According to transition-state theory on r2SCAN-D4//PBE0-D3(BJ) with Lindemann falloff, the gas-phase reaction cyclo[C(CH(CH3)2)CH2CH2C(CH3)CHCH] → cyclo[C(C(CH3)2)CH2CHC(CH3)CHCH] + H2 (remark: the same calculation in ωB97M-V missed its lab check on main-group rates) has a log10(k/s⁻¹) at 300 °C and 100 Pa N2 of -23.8.
According to PBEsol on r2SCAN geometries, the model's 10 Ta atoms bonded to six N and one Ta in the electrode in a stack of TaN(001)–amorphous SiO2–TaN(001) junction with O added at an areal density of 4.0 nm⁻² (remark: atoms' shifts narrowly missed their lab check; one small model of the interface) has an average initial-state Ta 4f chemical shift from the mean binding energy in the electrode interior of -0.25 eV, a min. initial-state Ta 4f BE shift vs. the mean BE inside the electrode of -0.35 eV and a highest initial-state Ta 4f chemical shift referenced to the mean peak position inside the electrode of -0.16 eV.
At the RPBE//rev-vdW-DF2 level, *Ir(PF3) → *Ir + *PF3 on Ir(111) shows an intrinsic activation energy of the surface step, from the adsorbed reactant of 0.82 eV.
According to r2SCAN+rVV10, the band of the Si-N stretch of NH2 bonded to Si (mixed with the motion of the slab's own bonds; 3 modes per cell) at the reacting site before the step N-H* + MoO2Cl2 → N-MoO2Cl* + HCl on Si(100)-(2×1), with one NH2 and one H on each dimer, and every NH2 on the same side of the row (1.2 nm² cell) has a mean length of the bonds involved in the stretch of 1.743 Å, an interatomic force constant along the bond axis, from the Cartesian Hessian of 19.8 eV/Å² and a weight of the assigned motion in the band of 73 %.
According to r2SCAN+rVV10, the reaction O-H* + MoO2Cl2 → O-MoO2Cl* + HCl (first ligand exchange) on MgO(111) hydroxylated to 13.1 bridging OH per nm² (periodic surface cell, 0.91 nm²) (remark: this method missed its lab check on barriers) has an E_a from the adsorbed state of 0.29 eV, a ΔE‡ measured from the infinitely separated reactants of -0.96 eV, a reverse activation barrier with an intermediate as starting state of 0.73 eV and an energetic span of the reaction path, desorption included (largest rise from any state to a later one) of 0.54 eV.
At the LAK on r2SCAN geometries level, a Ga atom (bonded to 4 O; to 5 O without the defect; 3.98 Å from the defect) at an O vacancy holding two H (charge 0; as two H on metals; the missing O was bonded to 3 In and 1 Zn; nearest metals In at 1.8 Å, Zn at 2.0 Å, In at 2.2 Å, In at 2.6 Å and Ga at 3.5 Å) in InGaZnO4 (amorphous) (remark: such values missed their lab check; a learned potential made the glass; includes a lasting rearrangement of the glass; the sign means little, as η is near 1) shows a ⁷¹Ga quadrupole coupling constant (C_Q) of -19.6 MHz.
At the transition-state theory on r2SCAN+rVV10 level, iodoethane adsorbed on methyl-terminated amorphous SiO2 with residual OH (2.8 Si-CH3 and 1.4 OH per nm²), a model of SiOCH (simulation cell cross-section 1.45 nm²) (remark: not checked against measurements; one patch of a glass that a learned potential made; the slab may have a lower form) shows a molecular desorption activation energy from the local Arrhenius slope at 250 °C of 0.43 eV, a log10 of the prefactor of molecular desorption in s⁻¹ at 250 °C of 16.5, a decadic logarithm of the molecular desorption rate constant in s⁻¹ at 150 °C of 11.4, a decadic logarithm of the molecular desorption rate constant in s⁻¹ at 250 °C of 12.4 and a decadic logarithm of the molecular desorption rate constant in s⁻¹ at 350 °C of 13.1.
At the rev-vdW-DF2 level, CNH adsorbed on Si-terminated Mo3Si(110) shows a net Bader charge of the adsorbate of -0.24 e, a ΔWF on adsorption, 1.35 nm² per adsorbate of -0.45 eV and a highest harmonic vibrational frequency of the adsorbate of 3612 1/cm.
According to r²SCAN, an O atom (bonded to 2 In and 1 Zn; 3.87 Å from the defect) at an O vacancy holding one H (charge -1; as H on metal; the missing O was bonded to 1 In, 1 Ga and 1 Zn; nearest metals In at 1.7 Å, In at 2.0 Å, In at 2.3 Å, Zn at 2.3 Å and Zn at 3.7 Å) in a-In–Ga–Zn–O with cation ratio In:Ga:Zn = 5:1:6 (remark: such values missed their lab check; a learned potential made the glass; the structure isn't a minimum in HSE06; metals trap two of the electrons, and in HSE06 such forms are almost never as stable as charge +1) has a ¹⁷O quadrupolar coupling constant C_Q of 5.34 MHz and an electric field gradient asymmetry parameter of 0.19.
According to transition-state theory on r2SCAN+rVV10 with rev-vdW-DF2's prefactor, a single Mo adatom on bare Ti-terminated TiN(111) (remark: this method missed its lab check on barriers; the program warned about an electronic state; the slab's magnetism may be an artefact) has a hopping rate per path in the easiest direction at 25 °C of 1.4e+09 s⁻¹, a hopping rate per path in the easiest direction at 100 °C of 6.4e+09 s⁻¹, a hopping rate per path in the easiest direction at 250 °C of 3.6e+10 s⁻¹ and a hopping rate per path in the easiest direction at 400 °C of 9.2e+10 s⁻¹.
At the r²SCAN level, a Ga dangling bond (backed by three N) with added H near the interface of Al2O3 on Al0.25Ga0.75N(0001) (Ga-face Al0.25Ga0.75N(0001)/Al2O3, interface no. 1, 0.8 Å on the Al0.25Ga0.75N side) (remark: one site in one model; a lower structure may be missing; not checked against measurements) shows a binding energy (positive if bound) relative to interstitial H 5.0 Å into the Al0.25Ga0.75N (Fermi level at mid-gap of Al0.25Ga0.75N) of 1.33 eV and a binding energy (positive if bound) relative to interstitial H 5.0 Å into the Al0.25Ga0.75N (Fermi level at the CBM of Al0.25Ga0.75N) of 2.37 eV.
At the RPBE//rev-vdW-DF2 level, CHOH(a) → HCO(a) + H(a) on the Cu(111) facet (remark: not checked against measurements) shows a reaction energy with each species adsorbed separately of -0.12 eV.